Relaxed structures from a DFT study of these cases:
- the reaction Zr(tfac)2* + F* + Htfac(g) → Zr(tfac)3* + HF(g) (tfac = trifluoroacetylacetonate) at a top Zr atom (originally bonded to 6 F; already out on the surface, 6.4 Å from its lattice site) on fluorinated monoclinic ZrO2(-111), with 18.0 F per nm²
- the reaction Zr(tfac)3* + F* → Zr vacancy + ZrF(tfac)3(g) (tfac = trifluoroacetylacetonate) at a top Zr atom (originally bonded to 6 F; already out on the surface, 6.4 Å from its lattice site) on fluorinated monoclinic ZrO2(-111), with 18.0 F per nm²
- the reaction Zr* + 4 F* → Zr vacancy + ZrF4(g) at a top Zr atom (originally bonded to 6 F; already out on the surface, 6.4 Å from its lattice site) on fluorinated monoclinic ZrO2(-111), with 18.0 F per nm²
- the reaction Zr* + 4 F* + 3 Htfac(g) → Zr vacancy + ZrF(tfac)3(g) + 3 HF(g) (tfac = trifluoroacetylacetonate) at a top Zr atom (originally bonded to 6 F; already out on the surface, 6.4 Å from its lattice site) on fluorinated monoclinic ZrO2(-111), with 18.0 F per nm²
- a top Zr atom (originally bonded to 6 F; already out on the surface, 6.4 Å from its lattice site) carrying 2 tfac (the surface has 2 F fewer; tfac = trifluoroacetylacetonate) on fluorinated monoclinic ZrO2(-111), with 18.0 F per nm²
- a top Zr atom (originally bonded to 6 F; already out on the surface, 6.4 Å from its lattice site) carrying 3 tfac (the surface has 3 F fewer; tfac = trifluoroacetylacetonate) on fluorinated monoclinic ZrO2(-111), with 18.0 F per nm²

They can include metastable forms and reference structures, such as a clean host or a free molecule. Learned potentials proposed many of the starting structures, and made any amorphous part.

A slab (C15F54H12O54Zr36), relaxed in r2SCAN+rVV10 with the first 48 atoms held:
171
Lattice="11.9703 0 0 -4.9808 11.1149 0 0 0 30" pbc="T T F"
F 9.416 1.998 6.005
F 3.769 5.708 6.004
F -1.879 9.416 6
F 6.556 1.361 6.582
F 0.907 5.067 6.582
F 7.224 8.771 6.582
F 2.499 2.951 6.812
F 8.819 6.657 6.812
F 3.168 10.36 6.813
F -0.054 2.424 6.918
F 6.268 6.127 6.92
F 0.618 9.832 6.919
F 1.662 0.015 7.116
F 7.983 3.722 7.116
F 2.332 7.427 7.116
F 10.669 0.321 7.457
F 5.018 4.027 7.457
F -0.633 7.733 7.457
Zr 9.733 2.516 7.792
Zr 4.082 6.221 7.793
Zr -1.568 9.925 7.79
O 4.276 0.652 7.855
O -1.375 4.358 7.854
O 4.945 8.062 7.856
Zr 6.382 0.217 8.083
Zr 0.73 3.923 8.081
Zr 7.05 7.628 8.082
Zr 3.832 2.529 8.253
Zr -1.818 6.235 8.253
Zr 4.502 9.94 8.254
F 8.421 0.907 8.529
F 2.77 4.612 8.528
F -2.88 8.319 8.529
Zr 0.496 0.382 8.725
Zr 6.815 4.087 8.724
Zr 1.165 7.793 8.724
F 1.828 2.098 8.913
F 8.149 5.802 8.914
F 2.499 9.507 8.915
O 5.924 2.207 8.965
O 0.273 5.912 8.964
O 6.593 9.617 8.966
O -0.662 2.122 9.224
O 5.658 5.827 9.225
O 0.008 9.533 9.225
O 8.57 3.279 9.473
O 2.92 6.984 9.473
O -2.73 10.69 9.473
O 3.842 2.983 10.201
O -1.811 6.619 10.209
O 4.531 10.384 10.185
O 6.619 0.246 10.508
O 1.002 3.927 10.538
O 7.348 7.654 10.518
O 0.241 0.281 10.82
O 6.537 4.019 10.834
O 0.889 7.702 10.837
Zr 5.513 2.039 11.148
Zr -0.075 5.708 11.129
Zr 6.232 9.424 11.128
O 4.919 7.878 11.24
O 4.211 0.453 11.298
Zr -0.319 2.297 11.346
Zr 6.046 6.082 11.367
Zr 0.372 9.78 11.358
O 9.675 1.749 11.522
Zr 8.593 3.593 11.521
O -1.348 4.117 11.464
Zr 2.967 7.259 11.517
O 4.106 5.438 11.628
O -1.584 9.153 11.608
Zr -2.705 10.953 11.553
Zr 8.401 0.177 11.688
Zr 2.79 3.861 11.789
Zr -2.885 7.564 11.771
O 2.451 9.336 12.005
O 1.748 1.955 12.1
O 8.095 5.634 12.069
O 7.298 2.007 12.316
O 1.709 5.683 12.362
O -3.995 9.383 12.402
O -1.158 6.624 12.644
O 4.415 2.817 12.711
O 5.186 10.36 12.651
O -0.393 1.54 13.434
O 6.153 6.581 13.415
O 0.524 10.271 13.419
O 8.784 3.751 13.606
O 3.369 7.54 13.579
O -2.473 11.11 13.737
O 8.129 0.101 13.816
F 6.251 4.036 13.884
O -3.186 7.377 13.93
F 0.878 7.637 13.876
O 2.372 3.71 13.97
Zr 2.299 9.305 14.119
Zr 1.448 1.765 14.2
F 0.056 5.061 14.282
Zr 7.802 5.496 14.25
Zr 10.36 0.048 14.479
Zr 7.855 2.199 14.474
Zr -1.115 6.896 14.607
F 6.411 8.966 14.645
Zr 4.41 3.469 14.718
Zr 1.978 5.835 14.669
F 5.821 1.569 14.753
Zr -3.401 9.33 14.756
O 4.022 5.432 14.923
O -1.341 8.874 14.88
Zr 4.952 7.281 15.04
F 0.38 0.013 15.25
F 4.141 9.429 15.201
Zr -0.575 10.816 15.178
O 9.495 1.553 15.323
F 3.377 1.725 15.306
F -2.44 5.609 15.503
F 7.641 3.688 15.831
F 6.626 6.098 15.8
F 2.702 7.455 15.823
F 1.196 9.717 15.771
F 0.869 2.557 15.972
F 0.33 6.694 16.012
F -2.405 10.597 16.186
F 1.876 4.738 16.388
F -3.713 8.388 16.401
F 5.031 3.401 16.525
F 4.922 0.334 16.905
F 5.109 7.698 16.904
F 5.448 10.675 16.996
F 8.441 0.094 17.724
O -1.053 4.29 17.663
O -0.491 1.75 17.927
H 7.857 4.973 17.857
C 9.737 0.215 18.004
Zr 0.904 3.529 17.999
H -2.727 6.086 18.035
C 10.234 1.662 18.084
C 9.752 4.011 18.094
C 9.339 2.687 18.317
O 1.975 1.705 18.411
C 8.813 5.14 18.353
H 5.57 5.614 18.358
F -0.12 8.078 18.379
H 8.302 2.477 18.536
H -2.764 10.051 18.624
O 2.903 4.019 18.68
O 0.759 5.589 18.719
F 1.865 8.881 18.705
H -1.278 10.973 18.708
C 3.573 5.088 18.838
C 2.992 6.367 18.847
C 1.621 6.507 18.832
H 5.363 3.933 18.931
H 3.625 7.237 18.93
C 5.045 4.963 19.061
C 1.021 7.903 19.059
F 5.018 10.651 19.116
C -2.203 10.761 19.241
C 1.969 0.888 19.372
H 8.62 5.179 19.429
O 0.369 3.255 20.002
H 5.291 5.315 20.067
H -2.005 10.301 20.207
F 0.733 8.067 20.367
C 1.214 1.102 20.557
C 0.489 2.244 20.777
H 1.241 0.348 21.328
F 10.356 2.518 21.79
C -0.303 2.415 22.072
F 0.066 3.533 22.709
F -0.149 1.387 22.917

A slab (C15F54H12O54Zr36), relaxed in r2SCAN+rVV10 with the first 48 atoms held:
171
Lattice="11.9703 0 0 -4.9808 11.1149 0 0 0 30" pbc="T T F"
F 9.416 1.998 6.005
F 3.769 5.708 6.004
F -1.879 9.416 6
F 6.556 1.361 6.582
F 0.907 5.067 6.582
F 7.224 8.771 6.582
F 2.499 2.951 6.812
F 8.819 6.657 6.812
F 3.168 10.36 6.813
F -0.054 2.424 6.918
F 6.268 6.127 6.92
F 0.618 9.832 6.919
F 1.662 0.015 7.116
F 7.983 3.722 7.116
F 2.332 7.427 7.116
F 10.669 0.321 7.457
F 5.018 4.027 7.457
F -0.633 7.733 7.457
Zr 9.733 2.516 7.792
Zr 4.082 6.221 7.793
Zr -1.568 9.925 7.79
O 4.276 0.652 7.855
O -1.375 4.358 7.854
O 4.945 8.062 7.856
Zr 6.382 0.217 8.083
Zr 0.73 3.923 8.081
Zr 7.05 7.628 8.082
Zr 3.832 2.529 8.253
Zr -1.818 6.235 8.253
Zr 4.502 9.94 8.254
F 8.421 0.907 8.529
F 2.77 4.612 8.528
F -2.88 8.319 8.529
Zr 0.496 0.382 8.725
Zr 6.815 4.087 8.724
Zr 1.165 7.793 8.724
F 1.828 2.098 8.913
F 8.149 5.802 8.914
F 2.499 9.507 8.915
O 5.924 2.207 8.965
O 0.273 5.912 8.964
O 6.593 9.617 8.966
O -0.662 2.122 9.224
O 5.658 5.827 9.225
O 0.008 9.533 9.225
O 8.57 3.279 9.473
O 2.92 6.984 9.473
O -2.73 10.69 9.473
O 3.849 2.994 10.197
O -1.809 6.624 10.206
O 4.524 10.398 10.194
O 6.631 0.251 10.515
O 0.991 3.925 10.523
O 7.354 7.664 10.518
O 0.239 0.271 10.806
O 6.537 4.009 10.844
O 0.897 7.72 10.838
Zr -0.075 5.702 11.127
Zr 6.224 9.426 11.128
Zr 5.516 2.045 11.168
O 4.919 7.879 11.203
O 4.216 0.453 11.287
Zr -0.329 2.295 11.323
Zr 6.049 6.084 11.355
Zr 0.383 9.788 11.351
O 9.664 1.742 11.513
O -1.355 4.112 11.49
Zr 2.965 7.27 11.521
Zr -2.699 10.946 11.528
Zr 8.578 3.57 11.552
O 4.11 5.452 11.624
O -1.578 9.155 11.608
Zr 8.396 0.185 11.721
Zr 2.79 3.884 11.77
Zr -2.884 7.562 11.763
O 2.45 9.369 12.041
O 1.758 1.954 12.055
O 8.105 5.629 12.062
O 1.705 5.693 12.334
O 7.283 1.98 12.373
O -3.992 9.395 12.415
O -1.158 6.632 12.629
O 4.38 2.814 12.712
O 5.162 10.323 12.673
O -0.367 1.446 13.333
O 6.173 6.63 13.381
O 0.56 10.303 13.42
O 3.406 7.61 13.548
O 8.722 3.733 13.635
O 2.558 0.013 13.714
O 8.222 0.173 13.949
O 2.33 3.705 13.94
F 6.189 4.092 13.857
O -3.182 7.386 13.924
F 0.87 7.646 13.891
Zr 1.456 1.775 14.109
Zr 7.785 5.497 14.24
Zr 2.296 9.288 14.161
F 0.024 5.069 14.264
Zr 10.351 0.043 14.482
Zr 7.872 2.193 14.646
Zr -1.127 6.916 14.585
F 5.756 1.619 14.721
Zr 4.372 3.496 14.724
F 6.406 9.027 14.678
Zr -3.393 9.344 14.725
O 4.017 5.466 14.819
Zr 1.933 5.794 14.751
O -1.338 8.899 14.837
Zr 4.944 7.288 14.978
Zr -0.597 10.856 15.104
F 0.428 0.054 15.201
O 9.805 1.871 15.243
F 4.145 9.411 15.23
F 3.276 1.773 15.353
F -2.436 5.619 15.504
F 0.415 2.605 15.713
F 7.549 3.832 15.805
F 6.656 6.211 15.772
F 2.606 7.525 15.762
F 1.161 9.754 15.783
F 0.254 6.66 16.046
F -2.409 10.589 16.166
F 2.032 4.734 16.352
F -3.709 8.401 16.384
F 4.972 3.474 16.538
O 7.655 1.161 16.716
O 10.295 0.042 16.818
F 4.839 0.364 16.858
F 4.936 7.528 16.885
Zr 10.891 2.155 17.139
O 9.432 3.538 17.579
C 7.621 0.465 17.748
H 8.555 6.004 17.76
C 4.807 10.391 17.769
O 0.593 1.076 17.895
H 6.517 9.129 17.875
H 7.175 4.956 17.969
O -0.014 3.701 18.122
C 3.488 10.52 18.144
C 8.101 5.289 18.448
H 3.454 0.292 18.507
C 5.764 9.559 18.533
C 1.634 1.359 18.57
F 5.923 1.949 18.584
C 8.985 4.114 18.631
F 0.909 6.109 18.626
C 1.137 3.738 18.67
H -2.953 10.392 18.783
C 6.629 0.873 18.877
C 1.98 2.679 18.912
C 2.492 0.231 19.019
H 3.171 9.948 19.006
O 10.318 1.629 19.133
H 5.258 8.776 19.092
C 1.527 5.109 19.237
F 2.846 5.318 19.184
H 6.275 10.234 19.229
F 0.837 10.979 19.218
H 2.916 2.858 19.42
H 7.869 5.768 19.396
C 9.274 3.612 19.91
F 7.35 1.164 19.994
H 2.687 0.317 20.09
C 9.883 2.384 20.059
F 1.164 5.144 20.544
H 8.903 4.129 20.781
F 9.749 0.502 21.484
C 10.101 1.791 21.453
F -0.56 1.864 21.757
F 9.42 2.437 22.403

A slab (C15F54H12O54Zr36), relaxed in r2SCAN+rVV10 with the first 48 atoms held:
171
Lattice="11.9703 0 0 -4.9808 11.1149 0 0 0 30" pbc="T T F"
F 9.416 1.998 6.005
F 3.769 5.708 6.004
F -1.879 9.416 6
F 6.556 1.361 6.582
F 0.907 5.067 6.582
F 7.224 8.771 6.582
F 2.499 2.951 6.812
F 8.819 6.657 6.812
F 3.168 10.36 6.813
F -0.054 2.424 6.918
F 6.268 6.127 6.92
F 0.618 9.832 6.919
F 1.662 0.015 7.116
F 7.983 3.722 7.116
F 2.332 7.427 7.116
F 10.669 0.321 7.457
F 5.018 4.027 7.457
F -0.633 7.733 7.457
Zr 9.733 2.516 7.792
Zr 4.082 6.221 7.793
Zr -1.568 9.925 7.79
O 4.276 0.652 7.855
O -1.375 4.358 7.854
O 4.945 8.062 7.856
Zr 6.382 0.217 8.083
Zr 0.73 3.923 8.081
Zr 7.05 7.628 8.082
Zr 3.832 2.529 8.253
Zr -1.818 6.235 8.253
Zr 4.502 9.94 8.254
F 8.421 0.907 8.529
F 2.77 4.612 8.528
F -2.88 8.319 8.529
Zr 0.496 0.382 8.725
Zr 6.815 4.087 8.724
Zr 1.165 7.793 8.724
F 1.828 2.098 8.913
F 8.149 5.802 8.914
F 2.499 9.507 8.915
O 5.924 2.207 8.965
O 0.273 5.912 8.964
O 6.593 9.617 8.966
O -0.662 2.122 9.224
O 5.658 5.827 9.225
O 0.008 9.533 9.225
O 8.57 3.279 9.473
O 2.92 6.984 9.473
O -2.73 10.69 9.473
O 3.828 2.978 10.21
O -1.8 6.606 10.199
O 4.533 10.394 10.191
O 6.611 0.248 10.5
O 0.991 3.913 10.535
O 7.357 7.664 10.508
O 0.234 0.277 10.816
O 6.538 4.012 10.835
O 0.89 7.706 10.839
Zr -0.05 5.695 11.128
Zr 6.222 9.426 11.138
Zr 5.493 2.048 11.151
O 4.927 7.875 11.188
O 4.205 0.469 11.336
Zr -0.328 2.286 11.348
Zr 6.039 6.081 11.322
Zr 0.378 9.785 11.36
O 9.656 1.736 11.513
Zr 8.596 3.567 11.526
O -1.355 4.106 11.505
Zr 2.966 7.257 11.532
O 4.104 5.448 11.592
O -1.59 9.167 11.591
Zr -2.716 10.97 11.56
Zr 8.39 0.157 11.684
Zr -2.859 7.574 11.713
Zr 2.787 3.878 11.817
O 8.116 5.615 12.025
O 2.44 9.351 12.004
O 1.718 1.96 12.114
O 7.27 1.989 12.314
O 1.718 5.677 12.336
O -4.002 9.393 12.408
O -1.13 6.635 12.621
O 4.459 2.899 12.745
O 5.165 10.322 12.695
O -0.464 1.456 13.411
O 6.136 6.508 13.371
O 0.552 10.253 13.411
O 3.509 7.692 13.525
O 8.697 3.714 13.679
O -2.471 11.088 13.741
O 8.156 0.127 13.845
O -3.169 7.377 13.823
F 0.922 7.579 13.944
O 2.328 3.683 13.988
Zr 2.316 9.281 14.147
Zr 1.374 1.774 14.23
Zr 7.814 5.554 14.152
F 6.327 3.928 14.254
F 0.013 5.042 14.266
Zr 10.349 0.027 14.528
Zr 7.759 2.118 14.461
Zr -1.116 6.908 14.577
F 5.72 1.503 14.732
F 6.419 8.896 14.68
Zr -3.393 9.313 14.675
Zr 4.343 3.441 14.796
O 4 5.415 14.828
O -1.321 8.875 14.778
Zr 1.893 5.682 14.882
Zr 4.926 7.234 15.008
Zr -0.614 10.807 15.144
F 3.273 1.709 15.349
F 4.149 9.472 15.308
F -4.622 11.062 15.266
F -2.448 5.585 15.429
O 9.448 1.534 15.487
F 0.501 2.582 15.725
F 6.686 6.073 15.749
F 2.679 7.435 15.748
F 1.16 9.711 15.763
F 0.242 6.604 16.091
F 7.628 3.009 16.249
F -3.467 8.129 16.22
F -2.441 10.497 16.18
F 2.048 4.675 16.484
F 4.922 3.388 16.613
F 4.805 0.317 16.888
F 5.002 7.512 16.896
H 6.628 9.033 17.08
O 10.305 0.062 17.463
O 7.73 0.415 17.581
Zr 9.137 2.04 17.664
O 9.438 4.142 17.829
H -2.956 6.6 17.85
H -4.116 10.036 17.873
F 2.023 2.047 17.99
F 2.707 8.968 18.005
C 6.902 9.512 18.008
O -0.72 2.288 18.076
C -1.658 4.958 18.262
H -1.273 7.071 18.268
F 0.591 9.202 18.428
C 5.887 10.517 18.39
C 6.967 0.049 18.546
C 0.014 3.242 18.468
C -2.087 6.372 18.462
C -0.352 4.564 18.592
O 7.384 2.832 18.709
C 1.825 9.646 18.733
H 7.039 8.744 18.766
C 1.407 2.784 18.917
H 0.364 5.298 18.929
H 4.806 3.558 19.173
F 2.206 3.805 19.244
C 6.448 2.274 19.341
C 6.32 0.867 19.431
H -2.371 6.491 19.513
O 9.316 1.54 19.695
C 5.669 10.702 19.778
F 1.268 2.009 20.015
C 5.439 3.167 19.976
F 2.035 9.329 20.029
H 5.626 0.436 20.137
C 9.925 0.613 20.319
H 5.932 4.018 20.444
H 6.153 10.011 20.45
H 4.81 2.641 20.691
C 9.798 0.752 21.836
F 8.507 0.752 22.195
F 10.334 1.916 22.235
F 5.43 10.882 22.502

A slab (C15F54H12O54Zr36), relaxed in r2SCAN+rVV10 with the first 48 atoms held:
171
Lattice="11.9703 0 0 -4.9808 11.1149 0 0 0 30" pbc="T T F"
F 9.416 1.998 6.005
F 3.769 5.708 6.004
F -1.879 9.416 6
F 6.556 1.361 6.582
F 0.907 5.067 6.582
F 7.224 8.771 6.582
F 2.499 2.951 6.812
F 8.819 6.657 6.812
F 3.168 10.36 6.813
F -0.054 2.424 6.918
F 6.268 6.127 6.92
F 0.618 9.832 6.919
F 1.662 0.015 7.116
F 7.983 3.722 7.116
F 2.332 7.427 7.116
F 10.669 0.321 7.457
F 5.018 4.027 7.457
F -0.633 7.733 7.457
Zr 9.733 2.516 7.792
Zr 4.082 6.221 7.793
Zr -1.568 9.925 7.79
O 4.276 0.652 7.855
O -1.375 4.358 7.854
O 4.945 8.062 7.856
Zr 6.382 0.217 8.083
Zr 0.73 3.923 8.081
Zr 7.05 7.628 8.082
Zr 3.832 2.529 8.253
Zr -1.818 6.235 8.253
Zr 4.502 9.94 8.254
F 8.421 0.907 8.529
F 2.77 4.612 8.528
F -2.88 8.319 8.529
Zr 0.496 0.382 8.725
Zr 6.815 4.087 8.724
Zr 1.165 7.793 8.724
F 1.828 2.098 8.913
F 8.149 5.802 8.914
F 2.499 9.507 8.915
O 5.924 2.207 8.965
O 0.273 5.912 8.964
O 6.593 9.617 8.966
O -0.662 2.122 9.224
O 5.658 5.827 9.225
O 0.008 9.533 9.225
O 8.57 3.279 9.473
O 2.92 6.984 9.473
O -2.73 10.69 9.473
O 3.84 2.983 10.201
O -1.809 6.616 10.21
O 4.531 10.387 10.181
O 6.615 0.248 10.502
O 1.005 3.929 10.539
O 7.347 7.653 10.516
O 0.238 0.279 10.818
O 6.534 4.018 10.834
O 0.891 7.701 10.84
Zr 5.513 2.039 11.144
Zr -0.071 5.709 11.13
Zr 6.233 9.42 11.121
O 4.918 7.877 11.238
O 4.209 0.452 11.304
Zr -0.317 2.297 11.344
Zr 6.044 6.08 11.369
Zr 0.368 9.781 11.361
O 9.677 1.75 11.524
Zr 8.592 3.594 11.523
O -1.345 4.116 11.466
Zr 2.968 7.26 11.525
O 4.101 5.439 11.625
O -1.586 9.153 11.609
Zr -2.708 10.952 11.551
Zr 8.395 0.183 11.676
Zr 2.787 3.859 11.791
Zr -2.884 7.559 11.769
O 2.446 9.345 11.999
O 1.748 1.949 12.096
O 8.094 5.632 12.063
O 7.295 2.008 12.315
O 1.712 5.682 12.378
O -3.999 9.379 12.4
O -1.144 6.627 12.644
O 5.173 10.36 12.635
O 4.413 2.814 12.708
O -0.384 1.525 13.43
O 6.15 6.572 13.414
O 0.521 10.267 13.427
O 8.781 3.753 13.602
O 3.382 7.581 13.591
O -2.497 11.107 13.741
O 8.13 0.111 13.809
F 6.252 4.022 13.882
O -3.182 7.369 13.913
F 0.895 7.629 13.903
O 2.356 3.684 13.971
Zr 2.305 9.328 14.115
Zr 1.446 1.748 14.205
F 0.05 5.052 14.302
Zr 7.795 5.493 14.253
Zr 10.347 0.048 14.45
Zr 7.854 2.209 14.487
Zr -1.11 6.897 14.607
F 6.388 8.951 14.615
Zr 4.405 3.457 14.708
Zr 1.974 5.811 14.689
F 5.821 1.563 14.773
Zr -3.423 9.315 14.751
O 4.017 5.417 14.87
O -1.349 8.869 14.88
Zr 4.947 7.273 15.055
Zr -0.588 10.802 15.2
O 9.515 1.573 15.294
F 3.382 1.713 15.317
F 4.136 9.47 15.251
F -4.658 11.095 15.29
F -2.434 5.603 15.492
F 7.655 3.718 15.825
F 6.603 6.082 15.799
F 1.202 9.696 15.778
F 2.751 7.381 15.868
F 0.899 2.472 16.028
F 0.33 6.699 16.033
F -2.44 10.577 16.177
F -3.717 8.297 16.345
F 1.89 4.671 16.378
F 5.053 3.45 16.507
F 4.889 0.285 16.93
F 5.146 7.754 16.9
F 4.852 10.914 17.433
F 7.94 0.866 17.547
O -0.883 4.593 17.731
H 8.163 5.758 17.816
O -0.798 1.973 17.854
Zr 0.882 3.448 18.008
H -2.262 6.628 18.035
C 9.167 0.768 18.094
C 9.94 2.097 18.078
C 9.876 4.5 18.123
H 1.35 7.979 18.181
C 9.25 3.264 18.343
C 9.119 5.767 18.341
O 1.527 1.406 18.508
H 8.194 3.235 18.564
O 2.953 3.416 18.6
F -3.99 9.7 18.633
C 3.819 4.317 18.827
O 1.274 5.468 18.753
C 3.618 5.678 18.811
C 2.307 6.198 18.8
H 3.011 8.23 18.783
F 6.193 4.565 18.875
H 4.456 6.349 18.931
C 2.088 7.671 18.923
F -1.934 10.325 18.94
F 5.421 2.539 18.966
C 5.179 3.795 19.308
F 9.005 0.339 19.355
H 8.891 5.855 19.408
C -3.167 10.387 19.436
C 1.319 0.723 19.538
H 1.669 7.891 19.908
O 0.261 3.324 20.003
F -3.159 9.765 20.632
C 0.661 1.112 20.703
F 5.2 3.852 20.664
C 0.159 2.4 20.881
H 0.559 0.397 21.503
H 10.441 3.153 21.914
C -0.527 2.79 22.148
H 0.012 3.624 22.601
H -0.59 1.967 22.855

A slab (C15F54H12O54Zr36), relaxed in r2SCAN+rVV10 with the first 48 atoms held:
171
Lattice="11.9703 0 0 -4.9808 11.1149 0 0 0 30" pbc="T T F"
F 9.416 1.998 6.005
F 3.769 5.708 6.004
F -1.879 9.416 6
F 6.556 1.361 6.582
F 0.907 5.067 6.582
F 7.224 8.771 6.582
F 2.499 2.951 6.812
F 8.819 6.657 6.812
F 3.168 10.36 6.813
F -0.054 2.424 6.918
F 6.268 6.127 6.92
F 0.618 9.832 6.919
F 1.662 0.015 7.116
F 7.983 3.722 7.116
F 2.332 7.427 7.116
F 10.669 0.321 7.457
F 5.018 4.027 7.457
F -0.633 7.733 7.457
Zr 9.733 2.516 7.792
Zr 4.082 6.221 7.793
Zr -1.568 9.925 7.79
O 4.276 0.652 7.855
O -1.375 4.358 7.854
O 4.945 8.062 7.856
Zr 6.382 0.217 8.083
Zr 0.73 3.923 8.081
Zr 7.05 7.628 8.082
Zr 3.832 2.529 8.253
Zr -1.818 6.235 8.253
Zr 4.502 9.94 8.254
F 8.421 0.907 8.529
F 2.77 4.612 8.528
F -2.88 8.319 8.529
Zr 0.496 0.382 8.725
Zr 6.815 4.087 8.724
Zr 1.165 7.793 8.724
F 1.828 2.098 8.913
F 8.149 5.802 8.914
F 2.499 9.507 8.915
O 5.924 2.207 8.965
O 0.273 5.912 8.964
O 6.593 9.617 8.966
O -0.662 2.122 9.224
O 5.658 5.827 9.225
O 0.008 9.533 9.225
O 8.57 3.279 9.473
O 2.92 6.984 9.473
O -2.73 10.69 9.473
O 3.855 2.96 10.202
O -1.817 6.654 10.214
O 4.529 10.375 10.202
O 6.68 0.242 10.542
O 1.006 3.948 10.534
O 7.335 7.641 10.587
O 0.223 0.302 10.829
O 6.549 4.004 10.825
O 0.888 7.7 10.831
Zr 5.575 2.013 11.138
Zr -0.138 5.746 11.161
Zr 6.215 9.45 11.188
O 4.248 0.463 11.255
Zr -0.264 2.362 11.286
O -1.406 4.149 11.322
O 4.905 7.866 11.286
Zr 0.382 9.781 11.327
Zr 6.039 6.073 11.362
Zr 8.608 3.548 11.499
Zr 2.969 7.257 11.498
Zr -2.692 10.977 11.545
O 9.758 1.756 11.575
O 4.065 5.432 11.61
O -1.57 9.145 11.582
Zr 8.478 0.169 11.776
Zr 2.793 3.817 11.775
Zr -2.85 7.577 11.824
O 2.439 9.285 12.04
O 1.749 1.906 12.078
O 8.082 5.576 12.107
O 7.362 2.014 12.371
O 1.662 5.685 12.363
O -3.969 9.415 12.383
O 4.527 2.882 12.684
O -1.16 6.565 12.741
O 5.16 10.308 12.724
F -0.136 2.83 13.363
O 6.034 6.437 13.429
O 0.442 10.182 13.379
O 2.7 0.07 13.643
F 8.891 3.767 13.675
O 3.256 7.415 13.677
O 3.058 11.102 13.831
O 2.479 3.747 13.92
O -3.253 7.455 13.929
Zr 2.141 9.274 14.126
Zr 7.711 5.526 14.207
F 0.766 7.606 14.156
Zr 1.422 1.738 14.299
O 0.16 0.172 14.352
O 6.558 3.845 14.444
Zr 2.119 5.744 14.441
F 9.847 1.729 14.466
F 6.234 8.837 14.629
Zr 7.64 1.979 14.708
Zr 4.627 3.343 14.664
Zr -3.582 9.512 14.655
O 5.732 1.416 14.815
Zr -1.253 7.047 14.816
Zr 5.152 10.879 14.824
F 0.191 5.308 14.905
O -1.495 9.029 14.895
O 4.089 5.299 15.095
Zr -0.67 10.923 15.052
Zr 4.9 7.162 15.17
F 3.312 1.818 15.328
F 3.903 9.175 15.356
F 9.385 5.58 15.464
F 6.706 6.244 15.842
F 1.063 9.812 15.784
F 0.874 2.564 15.952
F 2.44 6.995 16.006
F -2.747 10.914 16.002
F 8.454 0.566 16.076
H -1.352 3.577 16.205
F -3.825 8.578 16.324
O 8.116 3.058 16.459
F -0.618 7.061 16.637
F 5.875 10.646 16.591
F 4.835 3.166 16.768
F 4.574 0.386 17.043
F 4.936 7.522 17.038
C 10.301 3.584 17.245
C 8.977 2.922 17.402
H -1.762 4.633 17.548
H 1.079 4.797 17.621
H -0.912 3.108 17.863
H 1.619 6.358 18.302
O 6.515 1.424 18.358
H -3.911 9.77 18.399
H 0.221 0.166 18.484
Zr 4.472 1.953 18.477
C 1.567 5.286 18.468
C 8.764 2.173 18.569
O 2.948 3.39 18.643
O 2.699 0.821 18.651
C 2.902 4.67 18.7
F 7.379 5.593 18.669
C 7.637 1.467 18.936
C 4.026 5.452 18.992
H 3.946 6.526 18.977
C -4.161 10.591 19.08
H 9.612 2.087 19.232
C 5.238 4.864 19.308
H 0.936 5.086 19.34
O 5.499 3.624 19.36
C 2.076 0.135 19.513
C 6.456 5.737 19.635
F 6.157 7.034 19.736
H 7.235 10.199 19.916
C 7.741 0.628 20.227
F 1.965 10.674 20.16
F 8.993 0.195 20.45
O 4.546 1.265 20.456
F 7.012 5.347 20.79
C -2.405 11.108 20.831
C 3.766 0.571 21.198
F 7.376 1.366 21.286
H -2.965 10.537 21.554
C 4.294 0.398 22.624
F 0.389 10.714 22.624
F 4.653 1.58 23.134
F -1.601 10.969 23.439
